Simulation summary

[PBE0] Au2SiTe4Zn (space group #121): calculated smallest direct gap = 0.897 eV